According to B2GP-PLYP-D3(BJ)//ωB97X-D3(BJ), the gas-phase dissociation SiCl → Si + Cl (remark: not checked against measurements) has an energy required to break the bond at T = 0 K of 4.33 eV. At the RPBE ΔSCF on r²SCAN+rVV10 geometries level, a Cl atom (bonded to Si of the surface) of reacted ClF3 (split into Cl (on Si) and 3 × F (on Si)) on bare NiSi(010), in the setting Pnma, whose b is the shortest axis (coverage 0.89 per nm²) (remark: not checked against measurements; the thin slab distorts; the surface is metastable, as it has a lower form; other products may be lower) shows a XPS chemical shift of Cl 2p3/2 vs. Cl bonded to 3 F in ClF$_{3}$(g) (adsorbate-free surface work function added) of -9.53 eV. At the LAK on r²SCAN geometries level, an O atom (neighbours In at 2.13 Å (which has 6 O), In at 2.13 Å (5 O), In at 2.21 Å (6 O), In at 2.31 Å (5 O); 2.99 Å from the defect) at an O vacancy holding one H (charge +1; as H on metal; the missing O was bonded to 4 In; nearest metals In at 2.2 Å, In at 2.2 Å, In at 2.4 Å, In at 2.6 Å and In at 3.6 Å) in amorphous form of In$_{2}$O$_{3}$ (remark: such values missed their lab check; a learned potential made the glass; includes a lasting rearrangement of the glass; the sign means little, as η is near 1) shows a ¹⁷O quadrupolar coupling constant C_Q of 2.73 MHz and an EFG asymmetry parameter η of 0.91. At the HSE06+rVV10 on r²SCAN+rVV10 geometries level, one Na atom on suspended single-layer 1T-PtS$_{2}$ with a closest-spaced pair of V_S, one per face (where it lands, in a periodic sheet of 46 atoms) shows a HOMO energy relative to the vacuum level on the atom's side of -5.41 eV and a lowest unoccupied level relative to vacuum on the atom side of -4.22 eV. At the DLPNO-CCSD(T)/CBS//B3LYP-D4 plus ωB97M-V/SMD solvation level, OH⁻ attack on a Si(OSiH$_{3}$)F$_{2}$-OSiH$_{3}$ cluster representing SiO$_{2}$ with Si–O bond rupture in aqueous medium (3 further explicit waters, etchant at 1 mol/L, associative path) (remark: this method missed its lab check) shows a Δ‡G at 25 °C (greatest increase from the reactants or any preceding local minimum) of 66.8 kJ mol⁻¹ and a log10 of the Eyring rate constant per bond (s⁻¹) at 25 °C and 1 M etchant of 1.1. At the scalar-relativistic LDA level, an isolated Co⁰–As⁰ atom pair (lowest electronic state found, relative to the separate atoms) (remark: not checked against measurements) shows a pair interaction energy at an interatomic distance of 2 Å of -3.662 eV. According to LDA on rescaled PBEsol geometries, the W (210) surface in Im-3m (unreconstructed, vicinal to (110)) (remark: not checked against measurements) has a surface energy of 4.14 J m⁻². Experiment gives W (Im-3m) a mean surface energy of 2.8 J/m² (solid-vapor surface). At the r²SCAN with semicore states level, an O atom (bonded to 3 In and 1 Zn at 2.11 to 2.21 Å) in amorphous In-Ga-Zn oxide (In:Ga:Zn = 4:2:3) (defect-free, quenched sample 2) (remark: such values missed their lab check; a learned potential made the glass) shows a ¹⁷O quadrupolar coupling constant C_Q of -3.29 MHz. At the LAK + Landauer transport level, the Σ3 (111) symmetric tilt grain boundary about the [1-10] axis in CsCl-type RuAl, with an interstitial N (3.24 solute atoms per nm²) (remark: the same calculation in r2SCAN missed its lab check on pure metals' clean boundaries; the solute hardly binds there; the solute's site lies off the boundary plane; the functionals differ widely on the added resistance; may not be converged) shows a change in specific resistance relative to the clean grain boundary of -0.060 fΩ m², a RA of 1.47 fΩ m², an average reflection probability R of 67.1 % and a Landauer G/A of 0.4575 ×10¹⁵ S/m². According to harmonic transition-state theory on rev-vdW-DF2, the reaction CNH* → NH* + C* on Si-terminated hexagonal MoSi2(10-11) (remark: this method missed its lab check on barriers) has a log10 of the forward rate constant in s⁻¹ at 200 °C of -1.3, a log10 of the forward rate constant in s⁻¹ at 300 °C of 1.3, a log10 of the forward rate constant in s⁻¹ at 400 °C of 3.1 and a log10 of the reverse rate coefficient in s⁻¹ per surface site at 300 °C, for unit coverages of the reacting species of -4.3. At the r²SCAN+rVV10 level, barium-doped tetragonal Hf$_{0.5}$Zr$_{0.5}$O$_{2}$ (space group P42/nmc) with Ba on 6.25% of its cation sites and compensating vacancies on 3.12% of its O sites (clamped to the polar phase's (001) plane at -2% biaxial strain, in its own lowest orientation, one quasi-random Hf15Zr15Ba2O62 cell) (remark: the tetragonal cell is distorted, and is tetragonal only on average) shows a cell volume normalized per cation site of 33.62 Å^3 and a σ$_{in}$-plane, mean (+ tensile, − compressive) of -5.8 GPa. At the r2SCAN level, the complex formed by an interstitial H atom and Si-site Sc in 4H-SiC (4H polytype, charge -2, Cs symmetry, atom: the defect's H, with 3 Si, 1 Sc and 3 C as neighbours) shows a largest eigenvalue of the on-site force-constant matrix (all other atoms held fixed) of 10.4 eV/Å², a self-force constant along the middle principal axis with the rest of the lattice frozen of 6.22 eV/Å², an on-site force constant along the softest direction (all other atoms fixed) of 5.70 eV/Å² and a harmonic zero-point energy difference (H minus D) of 76 meV. According to PBE0-D3(BJ), gaseous Al(N(CH3)2)I2 has a total dipole moment of 1.99 D, a HOMO eigenvalue of -6.82 eV, a calculated HOMO–LUMO separation of 5.65 eV, a zero-point vibrational energy (ZPVE) of 222.5 kJ mol⁻¹ and a standard molar entropy S°_m(298 K) of 413 J/(mol K). According to r2SCAN, an O vacancy with added 2 F near the interface of amorphous Al2O3 on bixbyite In2O3(001) (7.3 Å into the bixbyite In2O3 from interface 1) (remark: one site in one model; not checked against measurements) has a binding energy (positive if bound) relative to 2 separate atoms of interstitial F 7.2 Å into the bixbyite In2O3 (Fermi level at the VBM of bixbyite In2O3) of 1.75 eV, a binding energy (positive if bound) relative to 2 separate atoms of interstitial F 7.2 Å into the bixbyite In2O3 (Fermi level at mid-gap of bixbyite In2O3) of 3.99 eV and a binding energy (positive if bound) relative to 2 separate atoms of interstitial F 7.2 Å into the bixbyite In2O3 (Fermi level at the CBM of bixbyite In2O3) of 3.99 eV. According to r2SCAN, a Ga atom (bonded to 4 O; 3.10 Å from the defect) at an O vacancy (charge +2; the missing O was bonded to 1 In, 1 Ga and 2 Zn; nearest metals Zn at 2.1 Å, Zn at 2.3 Å, In at 2.5 Å, Zn at 3.0 Å and Ga at 3.1 Å) in InGaZnO$_{4}$ quenched into the amorphous state at 3 K ps⁻¹ (remark: such values missed their lab check; a learned potential made the glass; includes a lasting rearrangement of the glass) has a ⁷¹Ga quadrupole coupling constant (C_Q) of -21.3 MHz and an EFG asymmetry parameter η of 0.58. At the rev-vdW-DF2 level, Ta(NH)Br$_{2}$ on N-terminated ε-TaN(10-11) (remark: this method missed its lab check) shows a formation energy w.r.t. Ta(s) + HBr(g) + NH$_{3}$(g) + H$_{2}$(g) of -5.80 eV. According to HSE06//r²SCAN+rVV10, initially bare a-Al$_{2}$O$_{3}$ with 9.9 HCl adsorbed per nm² (1.11 nm² cell) (remark: a rebuilt layer, which a real surface needn't reach; one patch of a glass that a learned potential made) has a vacuum-level shift ΔE$_{vac}$ from the unmodified surface, with the slab-interior potential as reference of 1.54 eV. According to one-shot HSE06 on r²SCAN+rVV10 orbitals and geometries, a free-standing ZrO$_{2}$ slab (parent phase: monoclinic P21/c, orientation: (111), cation layers: 5) (in-plane lattice relaxed, with areas as cut, bare) (remark: not checked against measurements; the k-mesh can miss a band edge) has an electron affinity measured from the bulk E$_{C}$ to the mean of the two surface vacuum levels of 2.61 eV. According to harmonic transition-state theory on rev-vdW-DF2, the bond-breaking step that turns adsorbed CH$_{3}$CNCH$_{3}$ into adsorbed CH$_{3}$NCCH$_{2}$ plus hydrogen adatom on Al/Ni-terminated NiAl(110) (remark: this method missed its lab check on barriers) has a log10 of the forward rate constant in s⁻¹ at 200 °C of 2.7, a log10 of the forward rate constant in s⁻¹ at 300 °C of 4.4, a log10 of the forward rate constant in s⁻¹ at 400 °C of 5.6 and a log10 of the reverse rate coefficient in s⁻¹ per surface site at 300 °C, for unit coverages of the reacting species of 5.7. At the ωB97M(2) with measured sublimation enthalpies and rev-vdW-DF2's formation energy of the solid level, the reaction 5/2 [Al(CH3)2Cl]2(g) + 1/2 [RhCl3]2(g) + 3 H2(g) → RhAl(s) + 4 Al(CH3)Cl2(g) + 6 CH4(g) (remark: the same calculation in ωB97M-V missed its lab check) shows a ΔH_298K for the reaction of -7.54 eV. At the HSE06 on r²SCAN geometries level, ZnO (P63mc) with Nb on 6.25% of the Zn sites (2.6×10²¹ cm⁻³) (periodic array of neutral dopants, at the undoped r2SCAN lattice, no spin-orbit coupling) (remark: this method missed its lab check) shows an optical effective mass of the conduction electrons of 0.548 m_0 and a bare plasma frequency ω$_{p}$ of 2.58 eV. At the RPBE level, a C dangling bond with three Si back bonds near the interface of SiO$_{2}$ on 4H-SiC{0001} polar faces (0.8 Å into the 4H-SiC from interface 2, the C face, (000-1), of 4H-SiC against SiO2, total charge 0, reaction: C-H → bare C + H in a nearby bond) (remark: one path at one site in one model; the same calculation in HSE06 missed its lab check) shows an E$_{TS}$ − E$_{IS}$ of 3.42 eV, a back-reaction barrier, E$_{b}$,rev of 0.06 eV and an energy of the final state relative to the initial state of 3.36 eV. At the HSE06 + Boltzmann transport with a constant mean free path level, InBi in P4/nmm (r2SCAN structure) (remark: not checked against measurements; without dispersion, so weakly bound layers or chains may lie too far apart) shows a transverse orbital magnetoresistance Δρ/ρ at Bλ = 100 T nm (averaged over three axes) of 4.3 %, a transverse orbital magnetoresistance Δρ/ρ at Bλ = 1000 T nm (averaged over three axes) of 120 %, a longitudinal orbital MR ratio [ρ(B) − ρ(0)]/ρ(0) at Bℓ = 100 T nm, three-axis mean of 2.1 % and a longitudinal orbital MR ratio [ρ(B) − ρ(0)]/ρ(0) at Bℓ = 1000 T nm, three-axis mean of 27 %. According to r²SCAN ΔSCF, Te on Si's site next to interstitial O in diamond cubic Si in Fd-3m (charge 0, atom: Te with 4 Si at 2.60 to 2.69 Å and 1 O at 3.05 Å, part of the defect) (remark: such values missed their lab check, which had only other elements; one k-point can split like atoms by about 0.3 eV) has an initial-state contribution to the Te 3d core-level shift relative to substitutional Te on the Si site in charge state +2 of -1.21 eV.